Calculated properties

crystal & symmetry & case & method & remark & result \\
\hline
(100) dinickel silicide surface & P4/nmm, No. 129 & d$_{slab}$ = 15.3 Å & MS1 & doubtful: it includes the strain energy of another functional's geometry & surface formation energy 2.1 J/m^2 \\
MgAg3ZnGa & P21/m & neutral Zn-on-Ga antisite, 36-atom cell & r2SCAN & - & mean density of states in a window of roughly ±0.4 eV centred on E$_{F}$ 0.259 states/eV per atom \\
(010) CsK$_{2}$CdF$_{5}$ surface & Immm, No. 71 & d$_{slab}$ = 9.6 Å & PBEsol & - & theoretical band gap 3.3 eV \\
Sc3NiPtCu3 & P-62c & - & OFR2 & doubtful: it includes the strain energy of another functional's geometry & formation energy -0.5 eV atom⁻¹ \\
Sr2PtH4 & I4/mmm & neutral Sr vacancy, 35-atom cell, from the pure elements & PBEsol & - & formation enthalpy 5.1 eV \\
Sc2In3N5 & R3m & neutral In vacancy (site 1 of 3), 30-atom cell, from the pure elements & LDA & doubtful: it includes the strain energy of another functional's geometry & formation enthalpy 6.8 eV \\
(10$\bar{1}$0) Pb$_{3}$SnS$_{4}$ surface & R$\bar{3}$m, No. 166 & d$_{slab}$ = 3.6 Å & HSE06 & - & surface formation energy 0.4 J/m^2 \\
Ba$_{2}$MgAg$_{2}$ & P4/mbm, No. 127 & point defect $\mathrm{Al_{Mg}}$, substituted fraction x = 1/6 & r2SCAN & - & mean density of states in a window of roughly ±0.4 eV centred on E$_{F}$ 0.664 states/eV per atom \\